outward diffusion of O at the Al-terminated γ-TiAl(110) surface, indices of the four-atom cell, the most weakly bound atom of an adsorbed layer of 4.4 O atoms/nm² (3 per cell), with the others left on the surface, from its most stable site up to 2.15 Å deep to that on the surface
functional: r²SCAN+rVV10 on rescaled rev-vdW-DF2 geometries
remark: not checked against measurements; the slab may have a lower magnetic state; the shallow and deep sites lie at nearly one depth
overall barrier (without zero-point energy): 0.93 eV

outward diffusion of F at the Ru(0001) surface, 1.7 F atoms/nm², from its most stable site 2.15 to 4.3 Å deep to that on the surface
functional: RPBE on rescaled rev-vdW-DF2 geometries
remark: not checked against measurements
overall barrier (without zero-point energy): 1.30 eV

Cl-terminated Si(001)-(2×1) under −1.5% in-plane strain, reaction SiH4(g) + Cl* → H* + SiH3Cl(g) (exchange with a surface group; the two bonds swap partners) at a surface Si atom, 2.29 nm² surface cell
functional: rev-vdW-DF2//r²SCAN+rVV10
remark: not checked against measurements; includes a rearrangement after desorption
overall barrier (largest rise from any state to a later one, desorption included): 1.55 eV

subsurface B migration toward the Si-terminated (111) surface of TiSi2 (C54), axes a < b < c, 1.5 B atoms/nm², from its most stable site 2.15 to 4.3 Å deep to that up to 2.15 Å deep
functional: rev-vdW-DF2
remark: not checked against measurements; the clean surface is partly reconstructed
overall barrier (without zero-point energy): 1.03 eV
zero-point correction to the barrier: -0.03 eV
rate prefactor (300 °C): 9.8e+12 s⁻¹